PET-OMAD-S (machine-learned potential) run on β-mercury sulfide in #216 finished: compression modulus = 58 GPa; vs experimental value: HgS (cinnabar): bulk modulus = 19.4 GPa (isothermal, powder XRD)
PET-OMAD-S (machine-learned potential) run on Sc2YN3 in #139 finished: V/N = 12.3 Å^3/atom
MACE-MPA-0 (machine-learned potential) run on CoGe in Pm-3m finished: compression modulus = 183 GPa
PBEsol run on B2 ruthenium monosilicide finished: polycrystalline longitudinal sound velocity = 7.158 km s⁻¹, polycrystalline transverse sound velocity = 3.780 km s⁻¹, ΘD (elastic) = 544.7 K